DFT results

We ran DFT-HSE06 on a pair made of a vacant Ga site and B incorporated on the Ga sublattice (Va_Ga–B_Ga) in GaN (gallium nitride) (charge -1, spin 1, about C1 symmetry, nucleus: Ga with 4 N at 1.92 to 1.96 Å, 5.26 Å from the atom with the most spin) (remark: the isotropic part lacks core polarization) and found that its ⁶⁹Ga A-tensor eigenvalue of least magnitude is -48.6 MHz, its middle principal value of A(⁶⁹Ga) by magnitude is -49.9 MHz and its gallium-69 hyperfine parameter along the principal axis of strongest coupling is -50.1 MHz. When a pair made of an interstitial H atom and N incorporated on the O sublattice (H_i–N_O) in β-gallium oxide [C2/m, #12] (charge +1, spin 1/2, on the O site with 3 Ga at a mean 1.87 Å, about C1 symmetry, nucleus: Ga with 4 O at 1.81 to 1.88 Å, 3.4 Å from the atom with the most spin) is calculated with DFT-HSE06 (remark: this charge is never the stable one; the isotropic part lacks core polarization), the ⁶⁹Ga A-tensor eigenvalue of least magnitude is -5.83 MHz, the middle principal value of A(⁶⁹Ga) by magnitude is -6.97 MHz and the gallium-69 hyperfine parameter along the principal axis of strongest coupling is -6.99 MHz. When Ag on Ga's site in InGaZnO4 [P2/m] (Ga and Zn ordered in rows, charge +1, spin 1/2, about Cs symmetry, nucleus: Ga with 5 O at 1.89 to 2.14 Å, 2.14 Å from the atom with the most spin) is calculated with DFT-HSE06 (remark: the isotropic part lacks core polarization), the ⁶⁹Ga A-tensor eigenvalue of least magnitude is -45.1 MHz, the middle principal value of A(⁶⁹Ga) by magnitude is -45.8 MHz and the gallium-69 hyperfine parameter along the principal axis of strongest coupling is -46.6 MHz. We ran DFT-HSE06 on a pair made of an interstitial H atom and a vacant As site (H_i–Va_As) in GaAs (gallium arsenide) (charge -1, spin 1/2, about C1 symmetry, nucleus: Ga with 4 As at 2.45 to 2.46 Å, 4.13 Å from the atom with the most spin) (remark: this charge is never the stable one; the isotropic part lacks core polarization) and found that its ⁶⁹Ga A-tensor eigenvalue of least magnitude is 130 MHz, its middle principal value of A(⁶⁹Ga) by magnitude is 132 MHz and its gallium-69 hyperfine parameter along the principal axis of strongest coupling is 150 MHz.